ωB97M-V//ωB97X-D3(BJ) predicts that gaseous AlCl3(PH3) (name: trichloro(phosphine)aluminium) has a H 1s weight in the excess-electron MO of the relaxed anion of 33 %, a P 3p weight in the excess-electron MO of the relaxed anion of 22 %, an Al 3s weight in the excess-electron MO of the relaxed anion of 12 %, a Cl 3p weight in the excess-electron MO of the relaxed anion of 10 %, an Al 3p weight in the excess-electron MO of the relaxed anion of 6 % and a P 3s weight in the excess-electron MO of the relaxed anion of 5 %.
r2SCAN predicts that an O atom (bonded to 2 In and 1 Ga; to 1 In and 2 Ga without the defect; 2.77 Å from the defect) at an O vacancy holding one H (charge -1; as H on metal; the missing O was bonded to 3 In and 1 Ga; nearest metals In at 2.1 Å, Ga at 2.2 Å, In at 2.5 Å, In at 2.7 Å and In at 3.7 Å) in amorphous indium-gallium oxide (3:1 In:Ga) (remark: such values missed their lab check; a learned potential made the glass; it may ionize in a larger cell; metals trap two of the electrons, and in HSE06 such forms are almost never as stable as charge +1) has a ¹⁷O quadrupole coupling C_Q (eQV_zz/h) of 3.32 MHz and an asymmetry parameter of the nuclear quadrupole interaction of 0.38.
r2SCAN on r2SCAN+rVV10 geometries predicts that an S atom (in ClOS; bonded to O and Cl, and to O of the surface) of reacted SOCl2 (split into ClOS (on Hf and O) and Cl (on Hf)) on hydroxylated monoclinic HfO2(-111), with 2.3 terminal OH and 2.3 bridging OH per nm² (coverage 0.76 per nm²) (remark: other products may be lower; less sure, as electrons probably drifted into a level that the hole pulls down) has a Bader atomic charge q(S) in the core-hole final state, hole charge counted of 1.86 e and an adsorbate's uptake of Bader electrons in response to core ionisation (overstates the charge transfer) of 0.78.
r2SCAN gives LaNi2Si2 (I4/mmm, No. 139) (at the r2SCAN equilibrium geometry) a ballistic conductance per unit area across the (001) plane of 0.633 ×10¹⁵ S/m², a ballistic conductance per unit area across the (100) plane of 0.621 ×10¹⁵ S/m², a ballistic conductance per unit area across the (110) plane of 0.590 ×10¹⁵ S/m², a ballistic conductance per unit area across the (101) plane of 0.663 ×10¹⁵ S/m² and a ballistic conductance per unit area across the (111) plane of 0.621 ×10¹⁵ S/m².